Computed values

BaF2 bulk phase in Fm-3m, etch reaction BaF2(s) + 2 PMe3(g) → BaF2(PMe3)2(g)
functional: rev-vdW-DF2//r2SCAN+rVV10
remark: only r2SCAN+rVV10 has a lab check's verdict
overall reaction energy per atom removed: 2.62 eV

orthorhombic (Pca2_1) Hf0.5Zr0.5O2(001) ferroelectric capacitor with Ti-terminated TiN(111) electrodes at zero bias, 8 cation planes thick, ordered alloy, rock-salt TiN strained to fit the film, abrupt single-domain model, polarization counted from cubic fluorite, with 1/2 F added for each outermost cation at its top interface, at the top electrode
functional: TASK on r2SCAN+rVV10 geometries
remark: the same calculation in r2SCAN+rVV10 missed its lab check; sensitive to spin; includes any change in the interface's bonding
change in the electron barrier on polarization switching (pointing away from the electrode minus toward it): -0.18 eV

W(110)/w-Al0.67Sc0.33N(0001)/W(110) capacitor in short circuit, 8 cation planes thick, ordered alloy with zigzag chains of the rarer cation, bcc W strained to fit the film, abrupt single-domain model, with 1 N added for each outermost cation at its top interface, polarized away from the top interface
functional: r2SCAN+rVV10
remark: not checked against measurements; an electrode reconstructed
out-of-plane zero-field polarization of the structure in the film's middle (counted from the layered hexagonal structure): 98.7 μC/cm²
electric displacement field in the film's middle: 95.6 μC/cm²
out-of-plane strain in the film's middle (relative to the bulk at the same in-plane lattice): -0.8 %

the reaction Si3H8* → SiH3SiH2* + SiH3* on Si-terminated tetragonal MoSi2(112) precovered with 8.1 Cl per nm², 1.24 nm² cell
functional: rev-vdW-DF2
remark: this method missed its lab check on clean surfaces' barriers; the layer has a lower arrangement that the search missed; the surface itself rearranges; the layer rearranges into a higher form than its reference, and a lower one may exist; may include a further rebuilding of the surface; DFT didn't follow the whole path
energy of the transition state relative to the gas-phase reactant: 2.30 eV
energy of the transition state less that on the clean surface, both relative to the gas: 2.32 eV

amorphous In-Zn oxide (In:Zn = 5:1), O atom (bonded to 4 In; 2.44 Å from the defect) at an O vacancy holding two H (charge 0; as two H on metals; the missing O was bonded to 3 In; nearest metals In at 2.0 Å, In at 2.3 Å, In at 2.5 Å, Zn at 2.9 Å and In at 3.4 Å)
functional: DFT (r2SCAN)
remark: not checked against measurements; a learned potential made the glass; with the core hole its sign may differ
initial-state O 1s binding-energy shift (relative to its element's mean in the defect-free film): 0.37 eV
initial-state O 1s binding-energy shift (relative to the same atom without the defect): -0.10 eV

chlorinated rutile TiO2(110) surface with 2.6 terminal and 2.6 bridging Cl atoms per nm², etch step *TiCl2 + HCl(g) → *TiCl2-Cl + H (on 1 O), where Cl is shared with Ti (HCl splitting its H-Cl bond), site with one Ti having initial d(Ti–O) = 1.83, 1.84, 1.96, 2.01 Å and d(Ti–Cl) = 2.47, 2.50 Å, cell area 1.15 nm²
functional: HSE06-D3(BJ)//r2SCAN+rVV10
remark: not checked against measurements; a higher saddle may lie on the way; includes the strain of a crowded layer; sensitive to the slab's thickness; the saddle covers only a later part of the step
activation barrier (from the adsorbed state): 1.36 eV
transition-state energy (relative to the separated reactants): 0.67 eV
overall barrier (largest rise from any state to a later one): 1.36 eV

hydroxylated monoclinic (-111) HfO2 with surface densities of 2.3 × 10¹⁴ cm⁻² terminal OH, 2.3 × 10¹⁴ cm⁻² bridging OH and 2.3 × 10¹⁴ cm⁻² H2O, surface Hf atom (bonded to 6 O, and to O of the adsorbate; 2.0 Å below the adsorbate-free surface's top heavy atom) beside intact adsorbed Mo(CO)6, surface coverage 0.76 nm⁻²
functional: HSE06 ΔSCF on r2SCAN+rVV10 geometries
remark: its lab check passed, but had no case like this; its calibration, in a metal, may not carry over; less sure for a transition metal in a compound
core-level Hf 4f7/2 binding energy (from the vacuum level of the adsorbate-free surface, calibrated to one measured line): 21.17 eV

hydroxylated α-cristobalite SiO2(101) (single silanols, 4.9 OH/nm²), band of the Si-O stretch of OH bonded to Si (mixed with the bend of OH bonded to Si; motion of the slab's own bonds; the lower in wavenumber of 2 such; 2 modes per cell) at the reacting site after the step O-Hf(C5H5)(OH)2* + H2O → O-Hf(OH)3* + CpH (earlier: HfCp(NMe2)3 binds at O-H and loses NMe2 as HNMe2, then H2O replaces the grafted group's NMe2 with OH, releasing HNMe2 (twice)), A_cell = 1.6 nm²
functional: DFT (PBEsol)
remark: not checked against measurements; the product may have lower forms; rough, from few k-points
infrared intensity (per cell, summed over both in-plane directions): 360 km/mol

cleavage of the scandium-nitrogen (Sc-N) bond of the ScN model cluster Sc(OH)F(H2O)-NHSc(OH)2(H2O) by H2O2 in water, the O-O bond of H2O2 remaining whole, plus 3 explicit H2O, etchant conc. 1 M, route beginning with attachment of the incoming group to the metal
functional: ωB97M-V/SMD//B3LYP-D4
remark: this method missed its lab check; the metal has fewer neighbors than in many solids, so may react far more easily than its film; the metal may hold too few waters; ωB97M-V's barriers on metals are below measured ones; forms with a further bridge, which can be much lower, were left out
Gibbs energy barrier at 25 °C (largest rise from the reactants or any minimum reached first, even off the path): 54.7 kJ/mol
log10 of the Eyring rate per bond in s⁻¹ (25 °C, 1 mol/L of etchant): 3.2

hexagonal Re in #194, freestanding 0.72 nm (10-10) film, 6 atomic planes, top and bottom Re-terminated and truncated 0.80 Å above the next plane, [0001] transport at 300 K
functional: PBEsol + non-self-consistent spin-orbit coupling on rescaled r2SCAN geometries
remark: not checked against measurements
ballistic conductance per width: 8.57 G₀/nm
ballistic conductance per cross-sectional area: 0.929 ×10¹⁵ S/m²
ratio to the bulk's ballistic conductance per area: 0.934
ratio to the bulk's conductivity (at the same constant relaxation time): 0.532

amorphous Ga-Zn oxide (Ga:Zn = 5:1), Zn atom (bonded to 4 O; 3.79 Å from the defect) at an O vacancy (charge +2; the missing O was bonded to 2 Ga and 1 Zn; nearest metals Ga at 1.6 Å, Ga at 2.4 Å, Zn at 2.8 Å, Ga at 3.4 Å and Ga at 3.6 Å)
functional: LAK on r2SCAN geometries
remark: such values missed their lab check; a learned potential made the glass
quadrupole coupling C_Q of ⁶⁷Zn: 11.0 MHz

reaction Ti(CH3)(Cp)* → Ti(Cp)* + CH3* on Si/Ti-terminated C54-TiSi2(131) (axes a < b < c)
functional: harmonic transition-state theory on r2SCAN+rVV10//rev-vdW-DF2
remark: the same calculation in rev-vdW-DF2 missed its lab check on barriers
log10 of the forward rate constant in s⁻¹ (200 °C): 1.0
log10 of the forward rate constant in s⁻¹ (300 °C): 3.1
log10 of the forward rate constant in s⁻¹ (400 °C): 4.6
log10 of the backward rate constant in s⁻¹ (300 °C, per site at unit coverages): 8.1

HfOF2 in amorphous form, reaction Hf(NH3)* + NH3(g) → Hf(NH3)2* at a top Hf atom (originally bonded to 6 F), A = 1.39 nm² per surface cell
functional: rev-vdW-DF2//r2SCAN+rVV10
remark: not checked against measurements; a state may be metastable; one site of one small amorphous model
reaction energy of the ligand's uptake: -1.23 eV

cubic Y2O3 in Ia-3, Bi on Y's site, on the Y site with 6 O neighbours at a mean 2.28 Å, net spin 1 μB at charge -1 and 0 μB at charge -2, in a metastable form at charge -1
functional: DD-r2SCAN
remark: one charge is never the lowest (negative U); such values missed their lab check
vertical emission energy if radiative (electron capture at charge -1): 0.43 eV
vertical photoionization energy (electron release from charge -2): 2.81 eV

normal As-As bond close to the interface between Al2O3 and the As-terminated GaAs(001) surface, 1.5 Å into the GaAs from interface 2, the lower As-terminated (001) face of GaAs against Al2O3, total charge 0, reaction: As-As + H2O → As-OH + H-As
functional: r2SCAN+rVV10
remark: one path at one site in one model; may include a change elsewhere in the stack; not checked against measurements
energy of the initial state relative to the neutral site alone and H2O in the gas: -1.50 eV
energy of the final state relative to the neutral site alone and H2O in the gas: -0.36 eV

reaction H2O2 + ZrF3(NH2) → NH3 + ZrF3(OOH) in aqueous solution, 1 M undissociated species in pure water, implicit solvent only
functional: PBE0-D3(BJ)/SMD//B3LYP-D4
remark: checked against only a few measurements
Gibbs energy of reaction at 25 °C: -69.2 kJ/mol